First-principles data

Compound & Space group & Functional & V/N [Å^3/atom] \\
\hline
Hf$_{3}$PtCu$_{2}$ & P4/mmm & SevenNet-l3i5 (machine-learned potential) & 17.5 \\